Calculated properties

| crystal | space group | case | functional | remark | result |
|---|---|---|---|---|---|
| Sn2AuPd9 | P-3m1 | in the unit cell of Ni9AuSn2 | HSE12s | - | calculated band gap 0.00 eV |
| RuPtGeSi | Pm | - | SevenNet-0 (machine-learned potential) | doubtful: it relaxed to a cell whose proportions differ from the given one's by over 8% | formation energy -0.58 eV/atom |
| Al7Pd2Y3 | R-3m | uniaxially strained by +2% along [0001] | DFT (r2SCAN) | - | mean transverse strain -0.476 % |
| As5P | - | sheet | hybrid DFT (HSE06) | doubtful | ionization potential 4.38 eV |
| IrTa | Pm-3m | - | AM05 | - | density of states within about 0.2 eV of the Fermi level 1.296 states/eV per atom; mean Fermi velocity 4.827 10⁵ m/s |
| Na3TaF8 (sodium octafluorotantalate) | C2/c | pressure: 4 GPa | evGW0@PBEsol | - | calculated band gap 10.15 eV |
| V6Hf2SiGe3 | C2 | - | PET-OMat-S (machine-learned potential) | without LO-TO splitting | highest zone-center phonon 393 cm-1 |
| HfTi2Cr2N5 | R3m | R3m order with 30% unlike pairs | DFT (PBEsol) | not the ground state | magnetic moment 0.41 μB/atom |